Calculated properties

CoAl2 (P-3m1), spins ferromagnetic / r2SCAN / magnetic moment 0.29 μB per atom
Zn$_{4}$CuO$_{5}$ (I$\bar{4}$m2) / r2SCAN / magnetic moment 0.10 μB per atom
L12 GaFe$_{3}$, +3% uniaxial strain parallel to [001] / LDA / magnetic moment 1.67 μB per atom
Fe2Co (Fmmm) / r2SCAN / magnetic moment 2.38 μB per atom
Cr3Te4, sheet / LDA / magnetic moment 1.43 μB per atom
Ru2IrCo (P3m1), -1% biaxial strain in the (0001) plane / r2SCAN / magnetic moment 0.50 μB per atom
LuFe2Pb2 (I4/mmm) / PBE / magnetic moment 0.97 μB per atom
VTiMo$_{2}$O$_{8}$ (Pmmm) / LDA / magnetic moment 0.17 μB per atom
CuPtMnCo$_{2}$Al$_{5}$ (Pm) / LDA / magnetic moment 0.15 μB per atom
Sr$_{2}$GeMnO$_{6}$ (P$\bar{3}$m1) / r2SCAN (remark: not the ground state) / magnetic moment 0.30 μB per atom
ilmenite-type MnGeO$_{3}$, uniaxial [0001] strain of -3.6%, laterally clamped / HSE06 / magnetic moment 0.00 μB per atom
FeNi$_{3}$ (R$\bar{3}$m), -3.6% uniaxial strain parallel to [0001] / PBEsol / magnetic moment 1.08 μB per atom; vs experiment: unstrained FeNi3 (Cu3Au type, Pm-3m): saturation moment per atom 1.2 μB (ordered, approximate)
CrHf$_{2}$Ta$_{3}$Sb$_{2}$ (Pm) / PBE / magnetic moment 0.13 μB per atom
gamma′-Fe$_{4}$C / LAK / magnetic moment 2.16 μB per atom
WCrO4 (P-421m), -1.5% biaxial strain in the (110) plane / r2SCAN / magnetic moment 0.00 μB per atom
TaMn2 (P63/mmc), -1% biaxial strain in the (10-10) plane / PBEsol (remark: doubtful) / magnetic moment 0.00 μB per atom